Computed values

hexagonal lanthanum oxide by SevenNet-l3i5+D3(BJ) (machine-learned potential) → ΔHf -3.52 eV per atom [expt.: formation enthalpy = -447.3 kcal/mol]
CsPbI₂Br (Pmmm, No. 47), started as P21/m by DFT (LDA) → ΔHf -1.34 eV per atom
Ba2PbHf3O9 (P4/mmm) by DFT (r2SCAN) (remark: doubtful: it includes the strain energy of another functional's geometry) → ΔHf -3.45 eV per atom
TaSiC2 (P-4m2) by PET-OMat-S (machine-learned potential) → ΔHf 0.15 eV per atom
Li2SrTaNbO7 (P4/mmm) by DFT (PBE) (remark: doubtful: it includes the strain energy of another functional's geometry) → ΔHf -2.77 eV per atom
TaPtSe4 (P2/m) by PET-MAD-S 1.6 (machine-learned potential) (remark: doubtful: it includes the strain energy of another functional's geometry) → ΔHf -0.57 eV per atom
CuPt-type copper gallium sulfide by DFT (PBE) → ΔHf -0.40 eV per atom
Pb₂HfNbO₆ (Fm3̄m, No. 225) by DFT (PBEsol) → ΔHf -2.28 eV per atom
ScAl₂N₃ (P3m1, No. 156) by DFT (r2SCAN) (remark: doubtful: it includes the strain energy of another functional's geometry) → ΔHf -1.58 eV per atom
Hf₄Al₃C₆ (P6₃/mmc, No. 194) by MACE-MPA-0 (machine-learned potential) → ΔHf -0.71 eV per atom
HfWN₂ (P3m1, No. 156) by DFT (r2SCAN) → ΔHf -0.82 eV per atom
SrMgAgN (F4̄3m, No. 216) by PET-OMat-S (machine-learned potential) → ΔHf 0.31 eV per atom
NaCuTe (P4/nmm) by PBE+SOC → ΔHf -0.46 eV per atom
CsRbBi₂F₈ (P2/m, No. 10) by DFT (PBEsol) → ΔHf -2.56 eV per atom
GaN (P63/mmc) by PBE+D2 → ΔHf -0.17 eV per atom [expt.: GaN (P63mc): formation enthalpy = -160 kJ/mol, or -0.85 eV/atom]
Zn₄SeTe₃ (R3m, No. 160) by PET-MAD-S 1.6 (machine-learned potential) → ΔHf -0.64 eV per atom
Mg₆ZnSe₇ (R3̄m, No. 166) by DFT (PBEsol) → ΔHf -1.13 eV per atom
Sn2GeSi (Pmm2) by rSCAN (remark: doubtful: it includes the strain energy of another functional's geometry) → ΔHf 0.13 eV per atom
CsBiSeTe (Pmm2, No. 25) by DFT (LDA) (remark: doubtful: it includes the strain energy of another functional's geometry) → ΔHf -0.38 eV per atom
MgZnSnO₄ (Imma, No. 74) by DFT (PBEsol) → ΔHf -1.97 eV per atom
Hg₂MgZn₃Se₆ (P1, No. 1), P1 order with 43% unlike pairs by DFT (PBE) → ΔHf -0.65 eV per atom
Mo₂Ru₂CP₃ (P3m1, No. 156) by DFT (LDA) (remark: doubtful: it includes the strain energy of another functional's geometry) → ΔHf -0.23 eV per atom
IrCu (R3̄m, No. 166), started as CuPt type by DFT (PBEsol) → ΔHf 0.11 eV per atom
KCs₃BrICl₂ (P4/mmm, No. 123) by PET-OMat-S (machine-learned potential) → ΔHf -1.90 eV per atom